Simulation summary

Task: estimate the DFT-PBEsol result for In2BiSbS4 (C2/m).
Answer: heat of formation -0.3 eV/atom

Task: estimate the DFT-r2SCAN result for η2-AlCu (C2/m) (biaxial ε$_{∥}$ = +2%, (001) plane).
Answer: lattice parameter along the a axis 12.20 Å, b-axis lattice constant 4.148 Å, cell parameter along the c axis 6.850 Å, ρ 5.351 g/cc, mean nearest-neighbour distance 2.458 Å and shortest Al–neighbor distance in the first coordination shell 2.400 Å
Experimentally, unstrained AlCu (η, C2/m) has a density of 5.31 g/cm³.

Task: estimate the r2SCAN+D3(BJ) result for AlB3As4 (Imm2) (at 3 GPa).
Answer: d$_{max}$ from As to its first coordination shell 2.126 Å and volumetric strain -2.845 %

Q: What does vdW-DF give for a nanosheet of Bi$_{2}$Te$_{3}$ (bismuth telluride) (remark: without LO-TO splitting)?
A: The ω$_{max}$(Γ) is 140 cm⁻¹.